DFT results

tetragonal MgHgZn2Se4 (space group I-42m, No. 121)
functional: r2SCAN
volume: 25.2 Å³ per atom